Calculated properties

r2SCAN+rVV10//rev-vdW-DF2 predicts that the reaction Si(CH3)3(OH)* → Si(CH3)3* + OH* on Ru(0001) (remark: not checked against measurements) has a reaction energy with each species adsorbed separately of -0.13 eV.
r2SCAN+rVV10//rev-vdW-DF2 gives the loss of one H atom from adsorbed C₂H₄ to the Mo(321) surface, leaving CH₂CH* and H* (remark: not checked against measurements) a reaction energy with each species adsorbed separately of -0.56 eV.